First-principles data

DFT (r2SCAN) predicts that Ru [P63/mmc] (in tension along [0001], other stresses relaxed) (remark: past the first instability in r2SCAN) has a length of the most stretched Ru–Ru bond at 7.5% tensile strain of 2.760 angstrom, a length of the most stretched Ru–Ru bond at 10% tensile strain of 2.801 angstrom, a length of the most stretched Ru–Ru bond at 12.5% tensile strain of 2.843 angstrom, a length of the most stretched Ru–Ru bond at 15% tensile strain of 2.885 angstrom, a length of the most stretched Ru–Ru bond at 17.5% tensile strain of 2.927 angstrom and a length of the most stretched Ru–Ru bond at 20% tensile strain of 2.969 angstrom.